First-principles data

Task: estimate the CCSD(T)//ωB97X-D3(BJ) result for gaseous CoHF (name: fluorohydridocobalt) (remark: not checked against measurements).
Answer: vertical IE 11.21 eV, adiabatic ionisation energy 10.41 eV, E(neutral) − E(anion) with both at the neutral equilibrium geometry 1.57 eV, adiabatic EA 1.58 eV and anion vertical detachment energy 1.66 eV

Task: estimate the LAK on r²SCAN geometries result for an O atom (bonded to 2 In and 2 Ga at 1.86 to 2.16 Å) in amorphous InGaZnO4 quenched at 3 K/ps (undefected host, quenched structure no. 5) (remark: such values missed their lab check; a learned potential made the glass).
Answer: ¹⁷O quadrupolar coupling constant C_Q -2.91 MHz